First-principles data

Within WC, Sc3Y2Ga2N7 (R3m) (remark: doubtful: it includes the strain energy of another functional's geometry) is found to have an E_form of -1.63 eV atom⁻¹.
Zr3Pt4Sb4 (I-42m) was studied in r²SCAN, where its polycrystalline shear modulus in the Voigt-Reuss-Hill approximation equals 52.96 GPa, its modulus of elasticity (Hill average) equals 139.0 GPa, its elastic tensor component C11 equals 182.3 GPa, its elastic tensor component C12 equals 95.41 GPa and its elastic tensor component C13 equals 93.46 GPa.
Within r²SCAN, Cu3MnO4 (Cmmm) is found to have a net magnetic moment μ of 0.12 μB per atom.
Within HSE, HfVSeTe3 (Pm) (on the lattice of HfNbSeTe3) is found to have a calculated VBM–CBM gap of 0.00 eV.
In experiments on SiO2 (amorphous, fused silica), the band gap is 9.0 eV (298 K). Within DSH, high tridymite (silicon(IV) oxide) is found to have a calculated VBM–CBM gap of 10.56 eV.
tetragonal HfFeBC (P4/nmm, No. 129) was studied in DFT-LDA (remark: not the ground state; doubtful: it includes the strain energy of another functional's geometry), where its E_form equals -0.64 eV atom⁻¹.
trigonal HgZn5S5Se (P3m1, No. 156) (ε = -2.4% along [0001], all other strain components zero) was studied in GGA-PBEsol, where its median ħω of optical transitions equals 5.700 eV, its strain energy E_s equals 5.953 meV/atom and its uniaxial normal stress (compression negative) equals -3.502 GPa.
Within HSE, KSbTe2 (R3m) is found to have a calculated min. direct gap of 1.727 eV and a directional harmonic mean hole mass ⟨1/m_h*⟩⁻¹ of 0.762 m₀.
Within r²SCAN, orthorhombic Pt3RuNi4 (Pmm2, No. 25) is found to have a density of states N(E) averaged over approximately E_F ± 0.2 eV of 1.135 states/eV per atom, a spin polarisation near the Fermi level of -33.92 % and a highest spin moment of any atom of 0.899 Bohr magnetons.
cubic Sc5AgS8 (F-43m, No. 216) (ε_biax = -0.5% in the (111) plane) was studied in HSE, where its average volume per atom equals 22.0 A^3/atom.
YSc2Se3 (P-3m1) was studied in MACE-MPA-0 (machine-learned potential), where its E_form equals -1.65 eV atom⁻¹.
Within vdW-DF-C09, tetragonal MgHg2ZnTe4 (I-4, No. 82) is found to have an average volume per atom of 32.2 A^3/atom.
hexagonal Hf2Ti2Al3 (P6/mmm, No. 191) (uniaxially strained by +3% along [1-100]) was studied in r²SCAN, where its lattice constant a equals 5.356 Å, its lattice parameter c equals 5.121 Å, its ρ equals 7.088 g/cm^3, its ⟨d_NN⟩ equals 2.663 Å, its shortest center-to-vertex distance in the Al coordination polyhedron equals 2.610 Å and its distance from Al to its farthest first-shell neighbor equals 3.006 Å.
K2BaSnI6 (R3) was studied in SCAN0, where its calculated VBM–CBM gap equals 4.46 eV.
Within TM, orthorhombic TiCu3Al8 (C222, No. 21) (under 3 GPa) is found to have a density of states N(E) averaged over approximately E_F ± 0.4 eV of 0.397 states/eV per atom.
tetragonal CuAgTlAlS4 (I-4, No. 82) was studied in WC, where its directional harmonic mean hole mass ⟨1/m_h*⟩⁻¹ equals 0.298 m₀.
Experiment gives CsVCl3 (P63/mmc) an ordered moment of 1.97 μB (CsNiCl3 type, for V). Within GGA-PBEsol, CsVCl3 (P63/mmc) (remark: doubtful: the run may have ended in a false, metastable or unconverged electronic or spin state) is found to have a highest spin moment of any atom of 1.866 Bohr magnetons.
CaSnO3 (R-3) (+2.25% shear strain between [1-100] and [11-20]) was studied in HSE06+BSE, where its reflectance at 589 nm equals 11.45 % and its refractive index at 589 nm equals 2.023.
tetragonal PaAsTe (P4/nmm, No. 129) was studied in DFT-LDA, where its average volume per atom equals 23.9 A^3/atom.
trigonal Mn2Co3Ga (P-3m1, No. 164) was studied in PBEsol+DMFT, where its largest long-lived d-shell local moment in the paramagnetic state equals 3.236 Bohr magnetons and its largest instantaneous d-shell magnetic moment equals 3.457 Bohr magnetons.
monoclinic ordered GeS1.5Se0.5 (Cm, No. 8) was studied in rVV10, where its electron effective mass m* equals 0.55 m₀.
Within HSEsol, tetragonal Mg5PdIn (P4/mmm, No. 123) is found to have a density of states N(E) averaged over approximately E_F ± 0.2 eV of 0.281 states/eV per atom.
Within PBEsol+D3(BJ), a 2D sheet of SnS2 (stannic sulfide) is found to have a valence band maximum below the vacuum level of 6.70 eV.
cubic NbPt3 (Pm-3m, No. 221) (uniaxially strained by -1.5% along [001]) was studied in HSE, where its density of states N(E) averaged over approximately E_F ± 0.2 eV equals 1.069 states/eV per atom and its mean magnitude of the group velocity on the Fermi surface equals 3.109 10⁵ m/s.